α-quartz SiO2 (P3221), Hf on Si's site next to Hf on Si's site, in its lowest form at each charge / r2SCAN meta-GGA (remark: the supercell may bias an open shell's anisotropy; not checked against measurements) / change in formation energy per unit tensile biaxial strain in the (001) plane for charge state -1 with the Fermi level at the valence band maximum -192 meV/% / lowest slope of formation energy vs. tensile strain among defect orientations, uniaxial stress along [100], charge -1, Fermi level at the valence band maximum -129 meV/% / maximum strain derivative of the defect formation energy over orientations, uniaxial tension along [100], charge state -1, Fermi level at the VBM -50 meV/%
rhombohedral lanthanum aluminate (R-3c), chromium dopant on an aluminum site (Cr_{Al}), in its lowest form at each charge / HSE06 hybrid DFT (remark: rough, as the host's stress is far from linear; the supercell may bias an open shell's anisotropy; not checked against measurements) / biaxial strain coefficient of the formation energy, (001) plane, tensile strain positive, charge state q = 0 -97 meV/% / strain coefficient of the formation energy for uniaxial stress along [100], tension positive, charge state q = 0 -21 meV/%
α-quartz GeO2 (P3121), Hf on Ge's site next to a vacancy of O, in its lowest form at each charge / HSE06 hybrid DFT (remark: not checked against measurements) / change in formation energy per unit tensile biaxial strain in the (001) plane for charge state +2 with the Fermi level at the valence band maximum 30 meV/% / lowest slope of formation energy vs. tensile strain among defect orientations, uniaxial stress along [100], charge +2, Fermi level at the valence band maximum 8 meV/% / maximum strain derivative of the defect formation energy over orientations, uniaxial tension along [100], charge state +2, Fermi level at the VBM 16 meV/%
HfZrO4 (Pc), C on O's site next to Sr on Hf's site, an ordered alloy, in its lowest form at each charge / HSE06 hybrid DFT (remark: the supercell may bias an open shell's anisotropy; not checked against measurements) / change in formation energy per unit tensile biaxial strain in the (001) plane for charge state -1 with the Fermi level at the valence band maximum -234 meV/% / first derivative of the defect formation energy with respect to tensile strain, [100] uniaxial stress, q = -1, Fermi level pinned at the top of the valence band -77 meV/%
beta-gallium oxide (C2/m), complex formed by a sulfur dopant on an oxygen site and an iron dopant on a gallium site (S_{O}–Fe_{Ga}), in its lowest form at each charge / DD-r²SCAN (remark: the supercell may bias an open shell's anisotropy; not checked against measurements) / change in formation energy per unit tensile biaxial strain in the (001) plane for charge state -1 with the Fermi level at the valence band maximum -202 meV/% / first derivative of the defect formation energy with respect to tensile strain, [100] uniaxial stress, q = -1, Fermi level pinned at the top of the valence band -17 meV/%
theta-Al2O3 (C2/m), F on O's site next to Mg on Al's site, in its lowest form at each charge / HSEsol (remark: the supercell may bias an open shell's anisotropy; not checked against measurements) / change in formation energy per unit tensile biaxial strain in the (001) plane for charge state +1 with the Fermi level at the valence band maximum -135 meV/% / first derivative of the defect formation energy with respect to tensile strain, [100] uniaxial stress, q = +1, Fermi level pinned at the top of the valence band -24 meV/%
rock-salt magnesium oxide, complex formed by a lithium dopant on a magnesium site and a lithium dopant on a magnesium site (Li_{Mg}–Li_{Mg}), in its lowest form at each charge / DD-r²SCAN (remark: the supercell may bias an open shell's anisotropy; not checked against measurements) / min. slope of formation energy vs. (001) biaxial tensile strain across orientational variants of the defect, q = -1, EF = VBM -18 meV/% / maximum dE_f/dε over defect orientations for biaxial tensile strain in the (001) plane, q = -1, EF at the VBM -15 meV/% / lowest slope of formation energy vs. tensile strain among defect orientations, uniaxial stress along [110], charge -1, Fermi level at the valence band maximum -38 meV/% / maximum strain derivative of the defect formation energy over orientations, uniaxial tension along [110], charge state -1, Fermi level at the VBM 21 meV/%
zircon (ZrSiO4), complex formed by an yttrium dopant on a zirconium site and a fluorine dopant on an oxygen site (Y_{Zr}–F_{O}), in its lowest form at each charge / HSEsol (remark: the supercell may bias an open shell's anisotropy; not checked against measurements) / change in formation energy per unit tensile biaxial strain in the (001) plane for charge state +1 with the Fermi level at the valence band maximum -149 meV/% / lowest slope of formation energy vs. tensile strain among defect orientations, uniaxial stress along [100], charge +1, Fermi level at the valence band maximum -95 meV/% / maximum strain derivative of the defect formation energy over orientations, uniaxial tension along [100], charge state +1, Fermi level at the VBM -46 meV/%
CaF2 (Fm-3m), Na on Ca's site next to Y on Ca's site, in its lowest form at each charge / HSE06 hybrid DFT (remark: the supercell may bias an open shell's anisotropy; not checked against measurements) / min. slope of formation energy vs. (001) biaxial tensile strain across orientational variants of the defect, q = +1, EF = VBM -64 meV/% / maximum dE_f/dε over defect orientations for biaxial tensile strain in the (001) plane, q = +1, EF at the VBM 5 meV/% / lowest slope of formation energy vs. tensile strain among defect orientations, uniaxial stress along [110], charge +1, Fermi level at the valence band maximum -21 meV/% / maximum strain derivative of the defect formation energy over orientations, uniaxial tension along [110], charge state +1, Fermi level at the VBM 1 meV/%
monoclinic HfO2 (P21/c), In on Hf's site next to Ta on Hf's site, in its lowest form at each charge / HSEsol (remark: the supercell may bias an open shell's anisotropy; not checked against measurements) / change in formation energy per unit tensile biaxial strain in the (001) plane for charge state -1 with the Fermi level at the valence band maximum -14 meV/% / first derivative of the defect formation energy with respect to tensile strain, [100] uniaxial stress, q = -1, Fermi level pinned at the top of the valence band -60 meV/%
c-indium oxide, complex formed by a nitrogen dopant on an oxygen site and a magnesium dopant on an indium site (N_{O}–Mg_{In}), in its lowest form at each charge / DD-r²SCAN (remark: the supercell may bias an open shell's anisotropy; not checked against measurements) / min. slope of formation energy vs. (001) biaxial tensile strain across orientational variants of the defect, q = +2, EF = VBM -79 meV/% / maximum dE_f/dε over defect orientations for biaxial tensile strain in the (001) plane, q = +2, EF at the VBM 13 meV/% / lowest slope of formation energy vs. tensile strain among defect orientations, uniaxial stress along [110], charge +2, Fermi level at the valence band maximum -34 meV/% / maximum strain derivative of the defect formation energy over orientations, uniaxial tension along [110], charge state +2, Fermi level at the VBM 29 meV/%
β-silicon nitride (P6_3/m), complex formed by a titanium dopant on a silicon site and a phosphorus dopant on a silicon site (Ti_{Si}–P_{Si}), in its lowest form at each charge / HSE06 hybrid DFT (remark: the supercell may bias an open shell's anisotropy; not checked against measurements) / biaxial strain coefficient of the formation energy, (001) plane, tensile strain positive, charge state q = 0 -66 meV/% / strain derivative of the defect formation energy for uniaxial stress along [100] (tensile strain positive), charge state 0, minimum over defect orientations -57 meV/% / dE_f/dε for uniaxial stress ∥ [100] (ε > 0 in tension, q = 0, max. over orientations) 14 meV/%
monoclinic ZrO2 (P21/c), N on O's site next to Nb on Zr's site, in its lowest form at each charge / DD-r²SCAN (remark: the supercell may bias an open shell's anisotropy; not checked against measurements) / change in formation energy per unit tensile biaxial strain in the (001) plane for charge state -1 with the Fermi level at the valence band maximum -12 meV/% / first derivative of the defect formation energy with respect to tensile strain, [100] uniaxial stress, q = -1, Fermi level pinned at the top of the valence band -42 meV/%
rutile SnO2, Re on Sn's site, in its lowest form at each charge / HSE06 hybrid DFT (remark: the supercell may bias an open shell's anisotropy; not checked against measurements) / change in formation energy per unit tensile biaxial strain in the (001) plane for charge state +2 with the Fermi level at the valence band maximum 107 meV/% / first derivative of the defect formation energy with respect to tensile strain, [100] uniaxial stress, q = +2, Fermi level pinned at the top of the valence band 22 meV/%
hafnium silicate (I4_1/amd), complex formed by a phosphorus dopant on a silicon site and an aluminum dopant on a silicon site (P_{Si}–Al_{Si}), in its lowest form at each charge / HSE06 hybrid DFT (remark: the supercell may bias an open shell's anisotropy; not checked against measurements) / change in formation energy per unit tensile biaxial strain in the (001) plane for charge state +1 with the Fermi level at the valence band maximum -52 meV/% / lowest slope of formation energy vs. tensile strain among defect orientations, uniaxial stress along [100], charge +1, Fermi level at the valence band maximum -58 meV/% / maximum strain derivative of the defect formation energy over orientations, uniaxial tension along [100], charge state +1, Fermi level at the VBM 9 meV/%
cubic yttrium oxide, complex formed by hydrogen at an interstitial site and a calcium dopant on an yttrium site (H_{i}–Ca_{Y}), in its lowest form at each charge / HSEsol (remark: the supercell may bias an open shell's anisotropy; not checked against measurements) / min. slope of formation energy vs. (001) biaxial tensile strain across orientational variants of the defect, q = +1, EF = VBM -95 meV/% / maximum dE_f/dε over defect orientations for biaxial tensile strain in the (001) plane, q = +1, EF at the VBM 23 meV/% / lowest slope of formation energy vs. tensile strain among defect orientations, uniaxial stress along [110], charge +1, Fermi level at the valence band maximum -49 meV/% / maximum strain derivative of the defect formation energy over orientations, uniaxial tension along [110], charge state +1, Fermi level at the VBM 9 meV/%